Computed values

monoclinic C₆H₄Cl₈N₂P₄ (P2₁/c) by r2SCAN+rVV10 -> effective hole mass parallel to b 0.67 m0, mh* (⊥ ab plane) 2.4 m0, hole effective mass along [100] 9.2 m0